Calculated properties

LiBPbO4 in I-4 was studied in HSE06@PBE, where its calculated lowest direct bandgap equals 2.983 eV.